the splitting of ReF(g) into atomic rhenium and atomic fluorine was studied in B2GP-PLYP-D3(BJ)//ωB97X-D3(BJ) (remark: not checked against measurements; includes a large, rough spin-orbit shift; a ground state's spin is unsure), where its bond dissociation energy at 0 K equals 4.42 eV.